formula; case; theory; remark; result
Zn2SiO4 in non-crystalline form; reaction Si-O + H2O → Si-OH + H-O of one molecule with one Si-O bond, one reaction site chosen for a low transition state: 1.6 Å bond, attacked Si 4-fold coordinated by O, leaving O linked to 1 Si and 1 Zn at 109° from the bond; transition-state theory on r2SCAN+rVV10; "not checked against measurements; a learned potential made the glass; other bonds change too; the search is unsure in glasses with a metal; the highest of 2 saddles; includes the molecule's move from another atom, where it may react more easily; no tunnelling or back reaction"; "log10(k/s⁻¹) at 400 °C, with the molecule already next to the bond 7.6; log10(k/s⁻¹) at 900 °C, with the molecule already next to the bond 10.1"
La2Si2O7 in non-crystalline form; reaction La-O + H2O → La-OH + H-O of one molecule with one La-O bond, one scissile bond of 2.75 Å picked for a low-energy TS, attacked La centre bearing 8 O, departing O bearing 1 Si and 2 La at 92° and 98° to the scissile bond; transition-state theory on r2SCAN+rVV10; "not checked against measurements; a learned potential made the glass; other bonds change too; the search is unsure in glasses with a metal; rough, as the saddle's unstable mode wasn't resolved; the attacked bond doesn't fully break; the product is barely a minimum; no tunnelling or back reaction"; "log10(k/s⁻¹) at 400 °C, with the molecule already next to the bond 12.3; base-10 logarithm of the per-bond reaction rate in s⁻¹ under equilibrium with the gas phase (p = 1 bar, T = 400 °C) 10.3; log10(k/s⁻¹) at 900 °C, with the molecule already next to the bond 12.6; base-10 logarithm of the per-bond reaction rate in s⁻¹ under equilibrium with the gas phase (p = 1 bar, T = 900 °C) 7.9"
nitrogen outdiffusion at the iridium (111) surface; 6 N* per cell, areal density 10.3 nm⁻², weakest-binding N emerging from its minimum-energy site ≤ 2.15 Å deep to its minimum-energy surface site, other N* staying adsorbed; r2SCAN+rVV10 + harmonic transition-state theory on rescaled rev-vdW-DF2 geometries and vibrations; not checked against measurements; "log₁₀ rate constant (s⁻¹) at 200 °C -8.5; log₁₀ rate constant (s⁻¹) at 300 °C -4.7; log₁₀ rate constant (s⁻¹) at 400 °C -2.0"
outward diffusion of O at the Si-terminated TaSi2(10-12) surface; 1.0 O atoms/nm², from its most stable site up to 2.15 Å deep to that on the surface; BEEF-vdW + harmonic transition-state theory on rescaled rev-vdW-DF2 geometries and vibrations; "not checked against measurements; a lower route may have been missed"; "log₁₀ rate constant (s⁻¹) at 200 °C 4.8; log₁₀ rate constant (s⁻¹) at 300 °C 6.2; log₁₀ rate constant (s⁻¹) at 400 °C 7.2"
Si36N22C28H54 model of a-SiCN:H at 39 at% H; reaction Si-CH3 + H2 → Si-H + CH4 of one molecule with one Si-CH3 bond, for one typical 1.87 Å bond joining the target Si (neighbors: 1 H, 3 C) to the leaving C (neighbors: 3 H, 1 Si, angles to this bond 105°, 113° and 114°); transition-state theory on r2SCAN+rVV10; "not checked against measurements; the glass is a bond-switching model; other bonds change too; may be several orders of magnitude too high; no tunnelling or back reaction"; "log10(k/s⁻¹) at 25 °C, with the molecule already next to the bond -37.8; base-10 logarithm of the per-bond reaction rate in s⁻¹ under equilibrium with the gas phase (p = 1 bar, T = 25 °C) -39.8"
ZrSiO4 in non-crystalline form; reaction Zr-O + H2O → Zr-OH + H-O of one molecule with one Zr-O bond, for a representative 1.99 Å bond between the Zr under attack (bound to 8 O) and the leaving-group O (bound to 1 Si and 1 Zr, bond angle 160°); transition-state theory on r2SCAN+rVV10; "not checked against measurements; a learned potential made the glass; other bonds change too; the search is unsure in glasses with a metal; includes the molecule's move from another atom, where it may react more easily; rough, as the saddle's unstable mode wasn't resolved; the attacked bond doesn't fully break; a higher saddle may lie on the way; no tunnelling or back reaction"; "log10(k/s⁻¹) at 400 °C, with the molecule already next to the bond -5.9; log10(k/s⁻¹) at 900 °C, with the molecule already next to the bond 2.2"
inward diffusion of H at the stepped Mo(321) surface; 1.8 H atoms/nm², from its most stable site on the surface to that up to 2.15 Å deep, no tunneling; RPBE + harmonic transition-state theory on rescaled rev-vdW-DF2 geometries and vibrations; -; "log₁₀ rate constant (s⁻¹) at 200 °C -2.9; log₁₀ rate constant (s⁻¹) at 300 °C -0.1; log₁₀ rate constant (s⁻¹) at 400 °C 1.8"
gas-phase reaction cod → cyclo[CH2CHCHCH2CHCHCHCH] + H2; cod: 1,5-cyclooctadiene; transition-state theory on r2SCAN-D4//PBE0-D3(BJ) with Lindemann falloff; the same calculation in ωB97M-V missed its lab check on main-group rates; log10 of the first-order rate constant in s⁻¹ at 300 °C under 100 Pa of N2 -10.1